Computed values

Rh on Ga's site in beta-Ga2O3 (C2/m) (on the 4i site with 6 O neighbours at a mean 2.00 Å) was studied in DD-RSH-CAM, where its lowest stable charge state equals 0.00 e.
Within r2SCAN with HSE06 band edges, Pt at an interstitial site (Ptᵢ) in B-tantalum(V) oxide (remark: a lower state may be missing; a further charge may be stable) is found to have a lowest stable charge state of 0.00 e.
Within hybrid DFT (HSE06), substitutional Na on the Si site (Na_Si) in GeSi₃ (P-4m2) (chemically ordered alloy, 2g lattice site, coordination shell of 2 Si and 2 Ge with mean radius 2.38 Å) (remark: a charge may not be stable; this method missed its lab check) is found to have a lowest stable charge state of -2 e.
Within hybrid DFT (HSE06), substitutional Cl on the O site (Cl_O) in disilicon dinitride oxide (Cmc2₁) (remark: the carriers may be the host's own; a charge may not be stable; a further charge may be stable; this method missed its lab check) is found to have a lowest stable charge state of -1 e.
Within r2SCAN with HSE06 band edges, substitutional Ni on the In site (Ni_In) in InAl₇N₈ (Cm) (ordered alloy) (remark: this method missed its lab check) is found to have a lowest stable charge state of -1 e.
Within DD-RSH-CAM, substitutional W on the Al site (W_Al) in YAG (yttrium aluminium garnet) (Wyckoff 16a site, 6-fold coordinated by O, mean neighbour distance 1.92 Å) (remark: a charge may not be stable; the carriers may be the host's own) is found to have a lowest stable charge state of -3 e.
Within hybrid DFT (HSE06), substitutional Mg on the Y site (Mg_Y) in trigonal yttrium oxide fluoride (remark: a further charge may be stable; not checked against measurements) is found to have a lowest stable charge state of -1 e.
Within r2SCAN+rVV10 with HSE06 band edges, Mo at an interstitial site (Moᵢ) in zinc-blende indium monoarsenide (F-43m) (remark: a lower state may be missing; a further charge may be stable; this method missed its lab check) is found to have a lowest stable charge state of 0.00 e.